Calculated properties

Task: estimate the mBEEF result for substitutional Sn on the In site (10-fold site) in BaIr₂In₉ [P6/mmm, #191] (1 out of 18).
Answer: density of states within about 0.4 eV of the Fermi energy 0.269 states/eV per atom

Q: What does HSE06 give for Cs₂NH₅ [Cm, #8]?
A: The calculated electronic band gap is 3.87 eV.

Task: estimate the r2SCAN+rVV10 result for substitutional Zn on the Al site in Ta₂MoAlN₂ [P4/nmm, #129] (1 out of 8).
Answer: density of states within about 0.4 eV of the Fermi energy 0.282 states/eV per atom

Task: estimate the vdW-DF3-opt1 result for Pd₉Au₂Zn [P4/mmm, #123].
Answer: density of states within about 0.4 eV of the Fermi energy 1.058 states/eV per atom